DFT results

PET-OMat-S (machine-learned potential) gives orthorhombic Zn$_4$RhIrCa$_2$ (Amm2) a shear modulus (Hill average) of 23.74 GPa, a Young's modulus (Hill average) of 60.29 GPa, a highest zone-centre vibration of the computed cell of 202.8 cm⁻¹, a Poisson's ratio (Hill average) of 0.270, a longitudinal speed of sound in a polycrystal of 3.320 km/s and a transverse speed of sound in a polycrystal of 1.864 km/s.
MACE-MPA-0 (machine-learned potential) predicts that Hf3Zr2ScCoBi2 (Ama2) has a shear modulus (Hill average) of 47.56 GPa, a Young's modulus (Hill average) of 123.9 GPa, a highest zone-centre vibration of the computed cell of 227.8 cm⁻¹, an energy of mixing from Hf4Zr2CoBi2 and Zr2Sc4CoBi2 in the Amm2 structure of 20.19 meV/atom, a Poisson's ratio (Hill average) of 0.303 and a longitudinal speed of sound in a polycrystal of 4.007 km/s.
PET-MAD-S 1.6 (machine-learned potential) predicts that orthorhombic ZnPtHf (Cmcm) has a shear modulus (Hill average) of 67.62 GPa, a Young's modulus (Hill average) of 176.6 GPa, a Poisson's ratio (Hill average) of 0.306, a longitudinal speed of sound in a polycrystal of 4.121 km/s, a transverse speed of sound in a polycrystal of 2.179 km/s and an elastic Debye temperature of 281.7 K.
DFT-PBEsol predicts that ZnSi2O5 (Cmcm) has a shear modulus (Hill average) of 73.76 GPa, a Young's modulus (Hill average) of 196.2 GPa, a Poisson's ratio (Hill average) of 0.330, a longitudinal speed of sound in a polycrystal of 8.181 km/s and a transverse speed of sound in a polycrystal of 4.123 km/s.
PET-OMat-S (machine-learned potential) gives orthorhombic Pt$_4$MoNb (Pmmm) a shear modulus (Hill average) of 114.3 GPa, a Young's modulus (Hill average) of 296.5 GPa, a Poisson's ratio (Hill average) of 0.297, a longitudinal speed of sound in a polycrystal of 4.819 km/s, a transverse speed of sound in a polycrystal of 2.591 km/s and an elastic Debye temperature of 343.6 K.
PET-OMat-S (machine-learned potential) predicts that tetragonal InCuPt$_2$ (I4/mmm) has a shear modulus (Hill average) of 55.10 GPa, a Young's modulus (Hill average) of 149.0 GPa, an elastic constant C11 of 223.1 GPa, an elastic constant C12 of 139.8 GPa, an elastic constant C13 of 139.1 GPa and an elastic constant C33 of 226.2 GPa.
PET-OMat-S (machine-learned potential) gives tetragonal AlNiHf$_4$ (P4/mcc) a shear modulus (Hill average) of 27.65 GPa, a Young's modulus (Hill average) of 76.66 GPa, an elastic constant C11 of 153.6 GPa, an elastic constant C12 of 108.2 GPa, an elastic constant C13 of 81.88 GPa and an elastic constant C33 of 159.7 GPa.
PET-OMat-S (machine-learned potential) gives monoclinic Ni$_6$AuPd$_5$Co$_2$ (C2) a shear modulus (Hill average) of 63.51 GPa, a Young's modulus (Hill average) of 169.8 GPa, a highest zone-centre vibration of the computed cell of 257.5 cm⁻¹, an energy of mixing from CoPd3Ni3 and CoAu3Ni3 in the Imm2 structure of -8.038 meV/atom, a Poisson's ratio (Hill average) of 0.337 and a longitudinal speed of sound in a polycrystal of 4.867 km/s.
MACE-MPA-0 (machine-learned potential) predicts that orthorhombic Mo$_6$Ti (Fmmm) has a shear modulus (Hill average) of 92.66 GPa, a Young's modulus (Hill average) of 248.9 GPa, a Poisson's ratio (Hill average) of 0.343, a longitudinal speed of sound in a polycrystal of 6.428 km/s, a transverse speed of sound in a polycrystal of 3.143 km/s and an elastic Debye temperature of 419.1 K.
PET-MAD-S 1.6 (machine-learned potential) gives Cs2PoAt6 (Fm-3m) a shear modulus (Hill average) of 4.90 GPa, a Young's modulus (Hill average) of 12.22 GPa, an elastic constant C11 of 12.62 GPa, an elastic constant C12 of 5.81 GPa, an elastic constant C44 of 6.24 GPa and a Poisson's ratio (Hill average) of 0.248.
PET-OMat-S (machine-learned potential) gives Sn4Cd2Te5S (Cmmm) a shear modulus (Hill average) of 18.38 GPa, a Young's modulus (Hill average) of 46.39 GPa, a highest zone-centre vibration of the computed cell of 210.2 cm⁻¹, a Poisson's ratio (Hill average) of 0.262, a longitudinal speed of sound in a polycrystal of 3.042 km/s and a transverse speed of sound in a polycrystal of 1.727 km/s.
PET-OMat-S (machine-learned potential) gives rhombohedral AlCu$_4$Ag$_2$ (R3m) a shear modulus (Hill average) of 28.56 GPa, a Young's modulus (Hill average) of 78.99 GPa, an elastic constant C11 of 158.7 GPa, an elastic constant C12 of 89.91 GPa, an elastic constant C13 of 84.21 GPa and an elastic constant C33 of 180.9 GPa.
DFT-r2SCAN predicts that monoclinic Al$_2$Ag$_2$S$_3$Te (C2) has a shear modulus (Hill average) of 18.79 GPa, a Young's modulus (Hill average) of 51.07 GPa, a Poisson's ratio (Hill average) of 0.359, a longitudinal speed of sound in a polycrystal of 4.407 km/s, a transverse speed of sound in a polycrystal of 2.066 km/s and an elastic Debye temperature of 242.5 K.
PET-OMat-S (machine-learned potential) gives tetragonal MnTiSb (P4/nmm) a shear modulus (Hill average) of 53.90 GPa, a Young's modulus (Hill average) of 137.7 GPa, an elastic constant C11 of 185.4 GPa, an elastic constant C12 of 76.12 GPa, an elastic constant C13 of 54.83 GPa and an elastic constant C33 of 184.6 GPa.
MACE-MPA-0 (machine-learned potential) gives cubic Pu$_4$SeS$_3$ (Pm$\bar{3}$m) a shear modulus (Hill average) of 47.82 GPa, a Young's modulus (Hill average) of 118.2 GPa, a highest zone-centre vibration of the computed cell of 233.7 cm⁻¹, an energy of mixing from PuSe and PuS in the Fm-3m structure of 20.17 meV/atom, a Poisson's ratio (Hill average) of 0.236 and a longitudinal speed of sound in a polycrystal of 3.632 km/s.
PET-OMat-S (machine-learned potential) gives rhombohedral Zn$_2$Hg$_2$Cd$_3$S$_7$ (R3m) a shear modulus (Hill average) of 19.32 GPa, a Young's modulus (Hill average) of 51.83 GPa, an elastic constant C11 of 82.02 GPa, an elastic constant C12 of 38.60 GPa, an elastic constant C13 of 37.59 GPa and an elastic constant C33 of 99.65 GPa.
SevenNet-0 (machine-learned potential) predicts that monoclinic Sn$_2$Hg$_2$Ag$_4$SOTe$_6$ (Cm) has a shear modulus (Hill average) of 4.30 GPa, a Young's modulus (Hill average) of 12.00 GPa, a highest zone-centre vibration of the computed cell of 595.3 cm⁻¹, a Poisson's ratio (Hill average) of 0.396, a longitudinal speed of sound in a polycrystal of 1.997 km/s and a transverse speed of sound in a polycrystal of 0.830 km/s.
rigid-ion Morse (force field) predicts that BaCa3O4 (Pm-3m) has a shear modulus (Hill average) of 48.29 GPa, a Young's modulus (Hill average) of 122.5 GPa, a Poisson's ratio (Hill average) of 0.269, a longitudinal speed of sound in a polycrystal of 5.962 km/s, a transverse speed of sound in a polycrystal of 3.354 km/s and an elastic Debye temperature of 445.1 K.
SevenNet-0 (machine-learned potential) predicts that monoclinic Pd$_4$La$_3$SrAs$_4$ (C2/m) has a shear modulus (Hill average) of 23.14 GPa, a Young's modulus (Hill average) of 63.30 GPa, a highest zone-centre vibration of the computed cell of 172.0 cm⁻¹, an energy of mixing from LaPdAs and SrPdAs in the P63/mmc structure of -1.946 meV/atom, a Poisson's ratio (Hill average) of 0.368 and a longitudinal speed of sound in a polycrystal of 3.867 km/s.
PET-OMat-S+D3(BJ) (machine-learned potential) gives monoclinic Sn$_2$HfS$_2$Se$_4$ (C2/m) a shear modulus (Hill average) of 19.69 GPa, a Young's modulus (Hill average) of 49.84 GPa and a Poisson's ratio (Hill average) of 0.266.
PET-OMat-S (machine-learned potential) gives monoclinic In$_3$Al$_5$Cu$_4$Fe$_2$ (C2) a shear modulus (Hill average) of 43.75 GPa, a Young's modulus (Hill average) of 114.0 GPa, a highest zone-centre vibration of the computed cell of 368.0 cm⁻¹, an energy of mixing from FeCu2Al4 and FeCu2In4 in the I4/mmm structure of 62.14 meV/atom, a Poisson's ratio (Hill average) of 0.302 and a longitudinal speed of sound in a polycrystal of 4.938 km/s.
PET-OMat-S (machine-learned potential) gives tetragonal Zn$_3$Au$_2$Ni$_3$ (P$\bar{4}$m2) a shear modulus (Hill average) of 38.63 GPa, a Young's modulus (Hill average) of 106.1 GPa, an elastic constant C11 of 174.9 GPa, an elastic constant C12 of 125.2 GPa, an elastic constant C13 of 122.9 GPa and an elastic constant C33 of 165.7 GPa.
PET-OMat-S (machine-learned potential) gives monoclinic HgCu$_2$SiSeTe$_3$ (Cm) a shear modulus (Hill average) of 20.43 GPa, a Young's modulus (Hill average) of 53.87 GPa, a Poisson's ratio (Hill average) of 0.318, a longitudinal speed of sound in a polycrystal of 3.513 km/s, a transverse speed of sound in a polycrystal of 1.813 km/s and an elastic Debye temperature of 200.7 K.
SevenNet-l3i5 (machine-learned potential) predicts that orthorhombic Al$_5$N$_2$PSb$_2$ (Imm2) has a shear modulus (Hill average) of 18.96 GPa, a Young's modulus (Hill average) of 51.43 GPa, a highest zone-centre vibration of the computed cell of 528.7 cm⁻¹, a Poisson's ratio (Hill average) of 0.356, a longitudinal speed of sound in a polycrystal of 4.507 km/s and a transverse speed of sound in a polycrystal of 2.130 km/s.